Within MACE-MPA-0 (machine-learned potential), Li4SrN2 (space group I41/amd) is found to have a shear modulus (Hill average) of 25.33 GPa, a Young's modulus (Hill average) of 65.03 GPa, an elastic constant C11 of 112.1 GPa, an elastic constant C12 of 15.44 GPa, an elastic constant C13 of 22.67 GPa and an elastic constant C33 of 105.2 GPa.